Within HSE06 on r2SCAN geometries, an O atom (bonded to 3 Ga; 3.99 Å from the defect) at an O vacancy holding one H (charge -1; as H on metal; the missing O was bonded to 1 In, 2 Ga and 1 Zn; nearest metals Ga at 1.9 Å, Ga at 2.2 Å, In at 2.3 Å, Ga at 2.9 Å and Zn at 3.0 Å) in amorphous InGaZnO4 of low density (4.75 g/cm³) (remark: such values missed their lab check; a learned potential made the glass; metals trap two of the electrons, and in HSE06 such forms are almost never as stable as charge +1) is found to have a ¹⁷O C_Q of 5.29 MHz.
An O atom (bonded to 4 Zn; 3.01 Å from the defect) at interstitial H (charge -1; as a hydroxyl; nearest metals In at 2.5 Å, Zn at 2.7 Å, Zn at 2.7 Å, Zn at 2.7 Å and Zn at 2.7 Å) in non-crystalline In–Ga–Zn oxide with [In]:[Ga]:[Zn] = 1:1:4 was studied in DFT (r2SCAN) (remark: such values missed their lab check; a learned potential made the glass; metals trap two of the electrons, and in HSE06 such forms are almost never as stable as charge +1; includes a lasting rearrangement of the glass), where its ¹⁷O C_Q equals -2.38 MHz and its quadrupolar asymmetry parameter ηQ equals 0.76.
An O atom (bonded to 1 Ga and 2 Zn; 3.05 Å from the defect) at an O vacancy holding one H (charge +1; as H on metal; the missing O was bonded to 2 In and 2 Zn; nearest metals Zn at 1.9 Å, In at 2.1 Å, In at 2.5 Å, Zn at 3.0 Å and Ga at 3.4 Å) in non-crystalline In–Ga–Zn oxide with [In]:[Ga]:[Zn] = 1:1:2 was studied in LAK on r2SCAN geometries (remark: such values missed their lab check; a learned potential made the glass), where its ¹⁷O C_Q equals 4.81 MHz.
An O atom (bonded to 3 In and 1 Zn; 3.76 Å from the defect) at an O vacancy holding two H (charge +2; as one H on metal and a hydroxyl; the missing O was bonded to 2 In and 1 Ga; nearest metals In at 2.1 Å, In at 2.4 Å, Ga at 2.4 Å, Ga at 3.2 Å and Zn at 3.5 Å) in amorphous In-Ga-Zn oxide (In:Ga:Zn = 3:1:2) was studied in HSE06 on r2SCAN geometries (remark: such values missed their lab check; a learned potential made the glass), where its ¹⁷O C_Q equals -1.45 MHz.
Within DFT (r2SCAN), an O atom (bonded to 1 In and 2 Ga at 1.84 to 2.19 Å) in amorphous In-Ga oxide (In:Ga = 1:2) (defect-free, quenched sample 2) (remark: such values missed their lab check; a learned potential made the glass) is found to have a ¹⁷O C_Q of 4.97 MHz and a quadrupolar asymmetry parameter ηQ of 0.61.
An O atom (bonded to 3 In at 2.08 to 2.14 Å) in non-crystalline In–Ga–Zn oxide with [In]:[Ga]:[Zn] = 5:1:3 (defect-free quenched configuration #4) was studied in HSE06 on r2SCAN geometries (remark: such values missed their lab check; a learned potential made the glass; the sign means little, as η is near 1), where its ¹⁷O C_Q equals -5.26 MHz.
An O atom (bonded to 3 In and 1 Ga at 2.09 to 2.30 Å) in amorphous In-Ga-Zn oxide (In:Ga:Zn = 4:1:1) (defect-free, quenched sample 1) was studied in LAK on r2SCAN geometries (remark: such values missed their lab check; a learned potential made the glass; the sign means little, as η is near 1), where its ¹⁷O C_Q equals 3.29 MHz.
Within DFT (r2SCAN), an O atom (bonded to 3 Ga at 1.88 to 1.90 Å) in Ga2O3 with an amorphous structure (defect-free quenched configuration #3) (remark: such values missed their lab check; a learned potential made the glass) is found to have a ¹⁷O C_Q of 6.35 MHz and a quadrupolar asymmetry parameter ηQ of 0.12.
An O atom (bonded to 3 Ga; 2.66 Å from the defect) at an O vacancy (charge +2; the missing O was bonded to 2 In and 1 Ga; nearest metals In at 2.2 Å, In at 2.4 Å, Ga at 2.8 Å, Ga at 3.1 Å and Ga at 3.4 Å) in a-In-Ga-O (cation ratio In:Ga = 1:1) was studied in HSE06 on r2SCAN geometries (remark: such values missed their lab check; a learned potential made the glass; includes a lasting rearrangement of the glass), where its ¹⁷O C_Q equals 4.70 MHz.
Within HSE06 on r2SCAN geometries, an O atom (bonded to 4 In; 3.47 Å from the defect) at an O vacancy (charge 0; the missing O was bonded to 4 In; nearest metals In at 1.6 Å, In at 1.8 Å, In at 2.4 Å, In at 2.5 Å and In at 3.7 Å) in In2O3 with an amorphous structure (remark: such values missed their lab check; a learned potential made the glass; the sign means little, as η is near 1) is found to have a ¹⁷O C_Q of -2.81 MHz.
An O atom (bonded to 4 In; 3.30 Å from the defect) at an O vacancy (charge 0; the missing O was bonded to 1 In and 3 Zn; nearest metals In at 1.5 Å, Zn at 1.7 Å, Zn at 2.4 Å, Zn at 2.4 Å and In at 3.4 Å) in a-In-Zn-O (cation ratio In:Zn = 1:1) was studied in DFT (r2SCAN) (remark: such values missed their lab check; a learned potential made the glass), where its ¹⁷O C_Q equals -2.00 MHz and its quadrupolar asymmetry parameter ηQ equals 0.29.
An O atom (bonded to 2 In and 1 Ga; 3.53 Å from the defect) at an O vacancy holding two H (charge 0; as two H on metals; the missing O was bonded to 3 In and 1 Zn; nearest metals Zn at 2.1 Å, In at 2.2 Å, In at 2.3 Å, In at 2.5 Å and Zn at 3.1 Å) in non-crystalline In–Ga–Zn oxide with [In]:[Ga]:[Zn] = 4:2:3 was studied in LAK on r2SCAN geometries (remark: such values missed their lab check; a learned potential made the glass), where its ¹⁷O C_Q equals 4.81 MHz.
An O atom (bonded to 3 In; 2.88 Å from the defect) at interstitial H (charge +1; as a hydroxyl; nearest metals In at 2.4 Å, In at 2.7 Å, In at 2.8 Å, In at 2.9 Å and In at 3.3 Å) in amorphous In-Zn oxide (In:Zn = 2:1) was studied in LAK on r2SCAN geometries (remark: such values missed their lab check; a learned potential made the glass), where its ¹⁷O C_Q equals 3.72 MHz.
An O atom (bonded to 1 In and 2 Ga; 3.88 Å from the defect) at an O vacancy (charge 0; the missing O was bonded to 3 Ga; nearest metals Ga at 1.4 Å, Ga at 1.7 Å, Ga at 2.1 Å, Ga at 3.5 Å and Ga at 3.5 Å) in non-crystalline In–Ga–Zn oxide with [In]:[Ga]:[Zn] = 1:3:2 was studied in LAK on r2SCAN geometries (remark: such values missed their lab check; a learned potential made the glass), where its ¹⁷O C_Q equals 3.03 MHz.
Within LAK on r2SCAN geometries, an O atom (bonded to 4 Zn; 3.46 Å from the defect) at interstitial H (charge -1; as H on metal; nearest metals Zn at 1.6 Å, Zn at 1.9 Å, In at 2.7 Å, Zn at 2.9 Å and Zn at 2.9 Å) in amorphous In-Zn oxide (In:Zn = 1:3) (remark: such values missed their lab check; a learned potential made the glass; usually not the lowest form at this charge; includes a lasting rearrangement of the glass) is found to have a ¹⁷O C_Q of -1.44 MHz.
An O atom (bonded to 3 Ga; 2.76 Å from the defect) at an O vacancy holding one H (charge +1; as H on metal; the missing O was bonded to 1 In and 2 Ga; nearest metals Ga at 1.7 Å, Ga at 1.9 Å, In at 2.2 Å, Ga at 3.4 Å and In at 3.4 Å) in amorphous In-Ga-Zn oxide (In:Ga:Zn = 1:4:1) was studied in DFT (r2SCAN) (remark: such values missed their lab check; a learned potential made the glass), where its ¹⁷O C_Q equals 5.76 MHz and its quadrupolar asymmetry parameter ηQ equals 0.31.